Computed values

formula	space group	functional	remark	maximum zone-center phonon frequency (no LO-TO splitting) [cm⁻¹]
spinel-type dilithium molybdate	-	PBEsol	without LO-TO splitting	891
NiAu4Cu3	Pmmm	PET-OMat-S (machine-learned potential)	without LO-TO splitting	197
Co5B2	C2/c	SevenNet-l3i5 (machine-learned potential)	without LO-TO splitting	616
BaLuAgS2Te	Cmcm	PET-MAD-S 1.6+D3(BJ) (machine-learned potential)	without LO-TO splitting	269